Calculated properties

* diamond cubic Si [Fd-3m], Sn on Si's site next to a vacancy of Si, in its lowest form at each charge: HSE06 hybrid DFT (remark: the spin is unsure) (1+/0) CTL above the VBM 0.20 eV, d(ET − EV)/dp, +1/0 level -5 meV/GPa, d[EC − ε(+1/0)]/dP -13 meV/GPa